Al1 Mn3 Y2 (R-3m, no. 166) by DFT-r2SCAN => plasma frequency 1.82 eV, rms Fermi velocity 1.82 ×10⁵ m/s, resistivity times mean free path 28.9 ×10⁻¹⁶ Ω m², lowest plasma frequency 1.52 eV, highest plasma frequency 2.30 eV, resistivity times mean free path along best axis 19.4 ×10⁻¹⁶ Ω m²
Heusler Co2TiGa by DFT-r2SCAN => plasma frequency 3.79 eV, rms Fermi velocity 5.18 ×10⁵ m/s, resistivity times mean free path 18.1 ×10⁻¹⁶ Ω m²
Co4 Si1 (I4/m, no. 87) by DFT-r2SCAN => plasma frequency 6.31 eV, rms Fermi velocity 4.95 ×10⁵ m/s, resistivity times mean free path 7.97 ×10⁻¹⁶ Ω m², lowest plasma frequency 6.18 eV, highest plasma frequency 6.57 eV, resistivity times mean free path along best axis 6.51 ×10⁻¹⁶ Ω m²
Ca5Au2Bi (I4/mcm) by DFT-r2SCAN => plasma frequency 2.14 eV, rms Fermi velocity 3.29 ×10⁵ m/s, resistivity times mean free path 37.6 ×10⁻¹⁶ Ω m², lowest plasma frequency 2.06 eV, highest plasma frequency 2.17 eV, resistivity times mean free path along best axis 36.4 ×10⁻¹⁶ Ω m²
Co2 Pt3 (I4/mmm, no. 139) by DFT-r2SCAN => plasma frequency 6.60 eV, rms Fermi velocity 5.85 ×10⁵ m/s, resistivity times mean free path 7.83 ×10⁻¹⁶ Ω m², lowest plasma frequency 5.12 eV, highest plasma frequency 7.23 eV, resistivity times mean free path along best axis 6.32 ×10⁻¹⁶ Ω m²
La2Pt3AgSn4 (P-4m2) by DFT-r2SCAN => plasma frequency 4.65 eV, rms Fermi velocity 6.84 ×10⁵ m/s, resistivity times mean free path 15.8 ×10⁻¹⁶ Ω m², lowest plasma frequency 3.91 eV, highest plasma frequency 4.98 eV, resistivity times mean free path along best axis 13.9 ×10⁻¹⁶ Ω m²
Br3 La4 S2 (P-3m1, no. 164) by r²SCAN+rVV10 => plasma frequency 3.09 eV, rms Fermi velocity 4.44 ×10⁵ m/s, resistivity times mean free path 25.7 ×10⁻¹⁶ Ω m², lowest plasma frequency 0.16 eV, highest plasma frequency 3.78 eV, resistivity times mean free path along best axis 17.2 ×10⁻¹⁶ Ω m²
ordered BaMg1.5Zn0.5Ge2 (P-4m2, no. 115) by DFT-r2SCAN => plasma frequency 4.55 eV, rms Fermi velocity 10.0 ×10⁵ m/s, resistivity times mean free path 26.6 ×10⁻¹⁶ Ω m², lowest plasma frequency 0.61 eV, highest plasma frequency 5.56 eV, resistivity times mean free path along best axis 17.9 ×10⁻¹⁶ Ω m²
Al5 Mo1 (R-3c, no. 167) by DFT-r2SCAN => plasma frequency 3.92 eV, rms Fermi velocity 6.07 ×10⁵ m/s, resistivity times mean free path 21.6 ×10⁻¹⁶ Ω m², lowest plasma frequency 3.83 eV, highest plasma frequency 4.11 eV, resistivity times mean free path along best axis 19.9 ×10⁻¹⁶ Ω m²
Fe3 O24 P6 V1 (R3, no. 146) by r²SCAN+U => plasma frequency 0.61 eV, rms Fermi velocity 0.80 ×10⁵ m/s, resistivity times mean free path 117 ×10⁻¹⁶ Ω m², lowest plasma frequency 0.35 eV, highest plasma frequency 0.93 eV, resistivity times mean free path along best axis 54.0 ×10⁻¹⁶ Ω m²
Co1 Ge1 Hf4 (P4/mcc, no. 124) by DFT-r2SCAN => plasma frequency 2.64 eV, rms Fermi velocity 2.05 ×10⁵ m/s, resistivity times mean free path 17.6 ×10⁻¹⁶ Ω m², lowest plasma frequency 2.25 eV, highest plasma frequency 3.29 eV, resistivity times mean free path along best axis 13.6 ×10⁻¹⁶ Ω m²
Bi1 La5 Te5 (C2/m, no. 12) by r²SCAN+rVV10 => plasma frequency 2.90 eV, rms Fermi velocity 5.64 ×10⁵ m/s, resistivity times mean free path 33.8 ×10⁻¹⁶ Ω m², lowest plasma frequency 2.50 eV, highest plasma frequency 3.22 eV, resistivity times mean free path along best axis 28.1 ×10⁻¹⁶ Ω m²